First-principles data

When p-type carriers in Cu<sub>2</sub>AuSbS<sub>4</sub> in I-42m, no. 121 is calculated with HSE06+SOC, the maximum PF/τ at 300 K with a Seebeck coefficient of at least 100 μV/K in magnitude is 13 ×10¹⁰ W/(m K² s).